When Cu3Au-type VIr3 is calculated with AM05, the calculated band gap is 0.00 eV. When SrLiSbTe3 in P21/m is calculated with PET-OMAD-S (machine-learned potential), the Debye characteristic temperature from elastic data is 179.9 K. When TaVCo2Ni2Si6 in Pm (1 + 1 superlattice) is calculated with DFT (r2SCAN), the average volume per atom is 13.4 Å³ per atom. When ordered Ta0.5Nb0.5S2 in P-3m1 (2/2 SL) is calculated with rVV10, the formation energy per atom is -1.16 eV/atom. We ran DFT (PBEsol) on SrCaPd4Al2 in Pmm2 (1/1 SL) and found that its calculated band gap is 0.00 eV. We ran DFT (PBEsol) on Cr3Fe3N2 in P321 (1/1 SL) and found that its formation energy per atom is -0.23 eV/atom. When Li2SiTe3 in Imm2 is calculated with PET-OMAD-S+D3(BJ) (machine-learned potential), the average volume per atom is 27.0 Å³ per atom. When CsGeClBr2 in P4mm is calculated with DFT (r2SCAN), the reciprocal of the direction-averaged inverse hole effective mass is 0.073 mₑ. When CaYSeS in P4mm (2/2 SL) is calculated with DFT (r2SCAN), the mass density is 4.287 g/cm³, the average nearest-neighbor distance is 2.790 Å, the lattice parameter along the a axis is 4.038 Å, the cell parameter along the c axis is 11.40 Å, the average distance from Se to its 6 nearest neighbors is 2.881 Å and the average distance from S to its 6 nearest neighbors is 2.828 Å. When TaRh2Ni in Amm2 is calculated with DFT (r2SCAN), the formation energy per atom is -0.52 eV/atom. We ran WC on LaPt2Ga2 in P4/nmm and found that its average DOS within approximately ±0.4 eV of the Fermi level is 0.666 states/eV per atom. When KAgBr2 in P4/mmm (1/1 SL) is calculated with PBEsol+SOC, the reciprocal of the direction-averaged inverse hole effective mass is 0.669 mₑ.